HSE06 gives Li₂MgZrSe₄ (P2/m) a formation energy per atom of -1.5 eV per atom.
r²SCAN predicts that In2Ga3P2As3 (R3m) has a formation energy per atom of -0.4 eV per atom.
HSE06 gives ordered Mg₀.₅Cd₀.₅CuO₂ (R3m) (remark: doubtful: it includes the strain energy of another functional's geometry) a formation energy per atom of -1.0 eV per atom.
r²SCAN predicts that LaBiFeAlO₆ (R3) (remark: not the ground state) has a formation energy per atom of -2.5 eV per atom.
PBEsol gives PbSi₇C₂Ge₆ (Imm2) a formation energy per atom of 0.4 eV per atom.
PET-OMat-S (machine-learned potential) predicts that Li₉NTe₃ (Pm3̄m) has a formation energy per atom of -0.8 eV per atom.
HSE06 gives ScTaC₂ (R3̄m) a formation energy per atom of -0.8 eV per atom.
SevenNet-l3i5 (machine-learned potential) predicts that Ru₂CdAl₃ (Cmmm) has a formation energy per atom of -0.5 eV per atom.
HSE06 predicts that C₂Si₃ (Cm) has a formation energy per atom of 0.6 eV per atom.
GAM gives Tl2Se3 (C2/c) (remark: doubtful: it includes the strain energy of another functional's geometry) a formation energy per atom of 0.2 eV per atom.
LDA predicts that ordered Ba₁.₅Sr₀.₅N₂I (P1) has a formation energy per atom of -1.6 eV per atom.
SOGGA11 gives Mg2NbIn (P4/mmm) a formation energy per atom of 0.0 eV per atom.
LDA gives SrHg3F8 (Pm-3m) a formation energy per atom of -2.5 eV per atom.
r²SCAN predicts that YRuIrSi2 (I-4m2) has a formation energy per atom of -1.1 eV per atom.
PET-OMat-S (machine-learned potential) predicts that Cu2In (Fd-3m) has a formation energy per atom of 0.0 eV per atom. When Cu2In (η, P63/mmc) is measured, the formation enthalpy is -24 kJ/mol.
WC gives ordered In₀.₆Al₀.₄P₀.₈Sb₀.₂ (R3m) a formation energy per atom of -0.2 eV per atom.
HSE06 gives Cs₂CdSnBr₆ (Fm3̄m) a formation energy per atom of -1.4 eV per atom.
optPBE-vdW predicts that Nb₃RuCN₃ (Pm) has a formation energy per atom of -0.7 eV per atom.
PET-OMat-S (machine-learned potential) predicts that LaYRhNi (Amm2) has a formation energy per atom of -0.6 eV per atom.
r2SCAN+SOC gives BaCaSbF (P4/nmm) a formation energy per atom of -2.3 eV per atom.
LDA gives ordered K₀.₅Na₀.₅InI₂ (P2/m) a formation energy per atom of -1.2 eV per atom.
r2SCAN+SOC gives Mg₃Hg₃S₄Se₂ (P4mm) (remark: doubtful: it includes the strain energy of another functional's geometry) a formation energy per atom of -0.8 eV per atom.
HSE06 predicts that NbMoAgAl₅ (Pmm2) (remark: doubtful: it includes the strain energy of another functional's geometry) has a formation energy per atom of -0.3 eV per atom.
LDA predicts that ordered Si₀.₇₅Ge₀.₂₅S₁.₅Se₀.₅ (P1) (remark: doubtful: it includes the strain energy of another functional's geometry) has a formation energy per atom of -0.5 eV per atom.
PBEsol gives NiCu2Zn (Fm-3m) a formation energy per atom of -0.1 eV per atom.
SCAN predicts that Tl2AgIrCl6 (P-3m1) (remark: doubtful: it includes the strain energy of another functional's geometry) has a formation energy per atom of -0.8 eV per atom.
SCAN+rVV10 gives RbCs₄AuP₂ (R3̄m) a formation energy per atom of -0.5 eV per atom.
LAK gives Ba₃PbZr₂O₉ (P3̄m1) (remark: doubtful: it includes the strain energy of another functional's geometry) a formation energy per atom of -3.1 eV per atom.
PET-OMat-S (machine-learned potential) predicts that Hf₂NiAl (Pmm2) has a formation energy per atom of -0.3 eV per atom.
HSE06 gives Cs₂Hg₃Sn₂S₈ (P1̄) a formation energy per atom of -0.6 eV per atom.
r²SCAN gives ordered AlTlTe₀.₅Se₁.₅ (P3m1) a formation energy per atom of -0.7 eV per atom.
PBEsol gives LaTiPt₂Ge₂ (P3̄m1) a formation energy per atom of -1.0 eV per atom.